Mo3PtB4 (#47), under uniaxial strain of +0.5% in the [100] direction / WC / calculated band gap 0.00 eV
BaAgCl6 (R-3m) / v2-sregTM / calculated band gap 0.00 eV
Nb2Mo3N5 (#187) / PBEsol+DMFT / calculated band gap 0.00 eV
MgCuZn2Se4 (#121) / mBEEF / calculated band gap 0.00 eV
Co2Cu3 (#166) / HSE06 / calculated band gap 0.00 eV
ScAl2BN4 (P2/m), on the lattice of GaAl2BN4 / HSE06 / calculated band gap 2.72 eV
ZnSnSCl2 (#63), under uniaxial strain of +1.6% in the [001] direction / LDA / calculated band gap 2.04 eV
Cu4P3S4 (#2), (001) biaxial strain, ε∥ = -2.4%, ε⊥ = 0 / PBEsol / calculated band gap 0.94 eV
MgRuAl (#38), cell parameters taken from MgRuGa / HISS / calculated band gap 0.00 eV
ZrS2 (zirconium disulfide) (#186), cell parameters taken from ZrSe2 / HSE06+D3(BJ) / calculated band gap 1.98 eV [observed: unstrained ZrS2 (P-3m1): band gap = 1.82 eV]
PtTeO (#123) / HSE06 / calculated band gap 0.00 eV
CoPd (#221) / SCAN / calculated band gap 0.00 eV [observed: Pd0.5Co0.5 (alloy): band gap = 0 eV (metallic, no gap)]